DFT results

r2SCAN gives the (10-1) surface of HfTi5N6 (space group C2/m) a surface formation energy of 1.51 J m-2.
r2SCAN+rVV10 predicts that the (114) tetragonal strontium molybdate surface has a surface formation energy of 0.79 J m-2.
r2SCAN predicts that the (101) surface of Be2Sn2As3P (space group C2) has a surface formation energy of 0.89 J m-2.
r2SCAN predicts that the (101) Ga$_{5}$Au$_{3}$Ca$_{2}$ surface (space group Ibam) has a surface formation energy of 0.77 J m-2.
r2SCAN gives the (111) CuRu$_{4}$Ta$_{3}$ surface (space group Pmmm) a surface formation energy of 2.75 J m-2.
r2SCAN+U gives the (001) NiCs$_{2}$O$_{2}$ surface (space group I4/mmm) a surface formation energy of 0.17 J m-2.
r2SCAN gives the (021) Pt$_{2}$Ca$_{3}$P$_{3}$ surface (space group Cmcm) a surface formation energy of 0.91 J m-2.
r2SCAN+rVV10 gives the (110) half-Heusler PdTiSb surface a surface formation energy of 1.17 J m-2.
r2SCAN+rVV10 predicts that the (113) Bi$_{2}$Ag$_{2}$Sr surface (space group P4/nmm) has a surface formation energy of 0.67 J m-2.
r2SCAN predicts that the (100) OsMo$_{5}$Nb$_{6}$ surface (space group Immm) has a surface formation energy of 2.83 J m-2.
r2SCAN+rVV10 gives the (010) surface of Ti(CO3)2 (space group P21/c) a surface formation energy of 0.92 J m-2.
r2SCAN+rVV10 predicts that the (01-12) corundum-type titanium sesquioxide surface (space group R-3c) has a surface formation energy of 1.50 J m-2.
r2SCAN predicts that the (101) In$_{2}$AgI$_{3}$ surface (space group Pnma) (remark: perhaps lowered by a distortion) has a surface formation energy of 0.10 J m-2.
r2SCAN gives the (10-14) Pt$_{8}$BaK$_{3}$ surface (space group R3m) a surface formation energy of 1.08 J m-2.
r2SCAN+rVV10 gives a Br48LuSb15(11-1) slab (space group Cm) a surface formation energy of 0.17 J m-2.
r2SCAN gives the (010) Fe$_{5}$Mn$_{5}$Si$_{6}$ surface (space group Amm2) a surface formation energy of 2.07 J m-2.
r2SCAN predicts that the (221) cubic niobium stannide surface has a surface formation energy of 2.08 J m-2.
r2SCAN+rVV10 predicts that the (001) NbXe$_{8}$I$_{7}$F$_{56}$ surface (space group I4) has a surface formation energy of 0.14 J m-2.
LDA gives the (221) surface of V2C (space group Pbcn) a surface formation energy of 3.64 J m-2.
r2SCAN+rVV10 predicts that the (10-11) Ga$_{3}$Ti$_{2}$Zr$_{3}$ surface (space group P6$_{3}$/mcm) has a surface formation energy of 2.18 J m-2.
r2SCAN+U gives the (010) surface of NiSiO3 (space group C2/c) a surface formation energy of 1.22 J m-2.
r2SCAN+rVV10 predicts that the (010) CdSiN$_{2}$ surface (space group Pna2$_{1}$) has a surface formation energy of 2.16 J m-2.
r2SCAN gives the (010) Nb$_{3}$Hf surface (space group Immm) a surface formation energy of 2.03 J m-2.
r2SCAN predicts that the (010) Ga$_{3}$Zn$_{2}$Tb$_{2}$ surface (space group Cmcm) has a surface formation energy of 1.42 J m-2.